With r²SCAN with HSE06 band edges, we obtain for a substitutional Si impurity at the B site in Ba3Al(BO3)3 (R-3, no. 148) a zero phonon line (hole capture at charge -1) of 4.49 eV, a relaxation energy (hole capture at charge -1) of 1.60 eV, a mean phonon energy (hole capture at charge -1) of 68 meV, a classical barrier to nonradiative capture (hole capture at charge -1) of 1.31 eV, an emission peak if radiative (hole capture at charge -1) of 2.89 eV and an emission width at 300 K (hole capture at charge -1) of 0.83 eV. Calculations on a substitutional Co impurity at the Ag site in Ag2O3 (disilver trioxide) (Fdd2, no. 43) with r²SCAN with HSE06 band edges (remark: further charges may be stable) yield a zero phonon line (hole capture at charge 0) of 0.98 eV, a relaxation energy (hole capture at charge 0) of 0.10 eV, an emission peak if radiative (hole capture at charge 0) of 0.89 eV and an emission width at 300 K (hole capture at charge 0) of 0.17 eV.